Calculations on an excess sulfur atom in a-Ti37Al27C36 (in one cell, at the most stable site, with nearby atoms Al 2.29, Ti 2.32, Ti 2.42, Ti 2.48, Ti 2.52, Ti 2.84 Å away, without zero-point energy) with r²SCAN (remark: not checked against measurements; the glass itself settled at a site, which makes this unsure; a most stable site has a host atom moved to another place, and a lower one may have been missed; a learned potential made the glass) yield an E_sol (most stable site, per atom, vs. triplet S2 gas) of -2.18 eV.
With rev-vdW-DF2, we obtain for an ordered monolayer of the sulfonic acid C4H10O3S (R-SO3H → RSO3* + H*, R = butyl, H* on a surface anion) on adsorbate-free monoclinic HfO2(-111) surface (molecular coverage 2.29 nm⁻², 1 per periodic cell) (remark: this kind of calculation missed its lab check; such changes were mostly too negative) a work function shift relative to the uncoated surface, from the vacuum potential step in the absence of band bending of -1.64 eV.
Calculations on an O atom (bonded to 1 In and 3 Ga; 3.06 Å from the defect) at interstitial H (charge -1; as a hydroxyl; nearest metals In at 2.5 Å, Ga at 2.6 Å, Ga at 2.6 Å, In at 3.0 Å and Ga at 3.2 Å) in amorphous In-Ga oxide (In:Ga = 1:5) with HSE06 on r2SCAN geometries (remark: such values missed their lab check; a learned potential made the glass; metals trap two of the electrons, and in HSE06 such forms are almost never as stable as charge +1) yield a ¹⁷O NMR quadrupolar coupling parameter C_Q of 4.08 MHz.
Calculations on the gas-phase ligand-exchange TS for Al(CH3)2Cl + SnCl4 → Al(CH3)Cl2 + Sn(CH3)Cl3 (along the singlet reaction coordinate) with ωB97X-D3(BJ) yield a Sn···C separation in the nascent bond of 2.72 Å and a MBO of the forming Sn–C bond of 0.31.